DFT results

fcc Cu Σ3(112)[1-10] symmetrical tilt grain boundary with O solute, area per solute atom of 0.63 nm²; r²SCAN (remark: not checked against measurements); free-surface segregation energy from an interstitial site in bulk Cu (negative if bound) (solute left where the cleavage finds it) -1.97 eV